Computed values

We ran HSE06 ΔSCF on r2SCAN+rVV10 geometries on an O atom (bonded to W; one of 2 alike) of intact adsorbed WO2Cl2 on (101)-oriented α-cristobalite SiO2 with a single-silanol surface concentration of 4.9 × 10¹⁴ cm⁻² (coverage = 0.61/nm2) (remark: its lab check passed, but had no case like this) and found that its O 1s BE (vs. E_vac of the adsorbate-free surface, one-point calibration to experiment) is 537.35 eV and its O 1s chemical shift referenced to the substrate's own O 1s line is -0.60 eV.
When a surface O atom (bonded to 2 Hf, and to Ir of the adsorbate; 0.7 Å below the adsorbate-free surface's top heavy atom) beside the adsorbed product of the step O-H* + Ir(acac)3 → O-Ir(acac)2* + Hacac on hydroxylated m-HfO2(-111) with terminal and bridging OH coverages of 2.3 and 2.3 nm⁻² (coverage = 0.76/nm2) is calculated with r2SCAN ΔSCF on r2SCAN+rVV10 geometries (remark: its lab check passed, but had no case like this; the product may have lower forms), the O 1s BE (vs. E_vac of the adsorbate-free surface, one-point calibration to experiment) is 534.87 eV, the O 1s chemical shift referenced to the substrate's own O 1s line is -0.33 eV, the O 1s CLS in the initial-state approximation, relative to the substrate peak is -0.29 eV and the final-state contribution to the O 1s core-level shift relative to the substrate peak is -0.04 eV.
When a surface O atom (bonded to 2 H and Al; donating an H bond to Cl; 0.2 Å above the adsorbate-free surface's top heavy atom) beside intact adsorbed HfCl4 on hydroxylated α-Al2O3(1-102) (4.1 terminal OH/nm², 4.1 bridging OH/nm²) (coverage = 0.82/nm2) is calculated with PBEsol ΔSCF on r2SCAN+rVV10 geometries (remark: its lab check passed, but had no case like this; a bond of the surface opens), the O 1s BE (vs. E_vac of the adsorbate-free surface, one-point calibration to experiment) is 539.04 eV and the O 1s chemical shift referenced to the substrate's own O 1s line is 3.18 eV.
When a surface O atom (bonded to H and Zr, and to Hf of the adsorbate; 0.4 Å above the adsorbate-free surface's top heavy atom) beside intact adsorbed HfCp(NMe2)3 on OH-terminated m-ZrO2(-111) (4.5 bridging OH nm⁻²) (coverage = 0.75/nm2) is calculated with r2SCAN ΔSCF on r2SCAN+rVV10 geometries (remark: its lab check passed, but had no case like this; partly dissociated, with a bond stretched by over 18%; at best metastable, as a reacted form is lower; a bond of the surface opens), the O 1s BE (vs. E_vac of the adsorbate-free surface, one-point calibration to experiment) is 536.00 eV, the O 1s chemical shift referenced to the substrate's own O 1s line is 1.34 eV, the O 1s CLS in the initial-state approximation, relative to the substrate peak is 0.59 eV and the final-state contribution to the O 1s core-level shift relative to the substrate peak is 0.75 eV.
When a surface O atom (bonded to H and Ti, and to Mg of the adsorbate; donating an H bond to O; 0.3 Å below the adsorbate-free surface's top heavy atom; one of 2 alike) beside the adsorbed product of the step O-H* + MgCp2 → O-Mg(C5H5)* + CpH on hydroxyl-covered anatase TiO2(001) with a terminal OH density of 4.7 × 10¹⁴ cm⁻² (coverage = 0.78/nm2) is calculated with PBEsol ΔSCF on r2SCAN+rVV10 geometries (remark: its lab check passed, but had no case like this; the real surface's full reconstruction is left out; the product may have lower forms), the O 1s BE (vs. E_vac of the adsorbate-free surface, one-point calibration to experiment) is 536.47 eV and the O 1s chemical shift referenced to the substrate's own O 1s line is 0.79 eV.
When an O atom (in C5O5W; bonded to C; one of 5 alike) of the adsorbed product of the step W(CO)6 → W(CO)5* + CO* on clean Cu(111) (coverage = 1.14/nm2) is calculated with r2SCAN ΔSCF on r2SCAN+rVV10 geometries (remark: its lab check passed, but had no case like this; the product may have lower forms), the binding energy of the O 1s photoemission line (zero at the Fermi level, calibrated using one measured line) is 532.29 eV.
When an O atom (in CH4InO; bonded to H and In; accepting an H bond from O) of the adsorbed product of the step O-InMe2* + H2O → O-InMe(OH)* + CH4 (earlier: InMe3 binds at O-H and loses Me as CH4) on hydroxylated cubic bixbyite In2O3(111) (3.4 bridging OH/nm²) (coverage = 0.56/nm2) is calculated with r2SCAN ΔSCF on r2SCAN+rVV10 geometries (remark: its lab check passed, but had no case like this; the product may have lower forms), the O 1s BE (vs. E_vac of the adsorbate-free surface, one-point calibration to experiment) is 535.84 eV, the O 1s chemical shift referenced to the substrate's own O 1s line is 1.97 eV, the O 1s CLS in the initial-state approximation, relative to the substrate peak is 0.36 eV and the final-state contribution to the O 1s core-level shift relative to the substrate peak is 1.61 eV.
We ran r2SCAN ΔSCF on r2SCAN+rVV10 geometries on an O atom (in C2H7GaNO; bonded to H and Ga) of the adsorbed product of the step O-Ga(NMe2)2* + H2O → O-Ga(NMe2)(OH)* + HNMe2 (earlier: Ga(NMe2)3 monomer binds at O-H and loses NMe2 as HNMe2) on hydroxylated w-ZnO(0001) with a bridging OH coverage of 5.6 nm⁻² (coverage = 0.92/nm2) (remark: its lab check passed, but had no case like this; the slab has an unscreened polarization field; the slab's own field lowers the top's lines by roughly 0.2 eV against the substrate's; the product may have lower forms) and found that its O 1s BE (vs. E_vac of the adsorbate-free surface, one-point calibration to experiment) is 534.37 eV, its O 1s chemical shift referenced to the substrate's own O 1s line is 1.09 eV and its O 1s CLS in the initial-state approximation, relative to the substrate peak is -0.67 eV.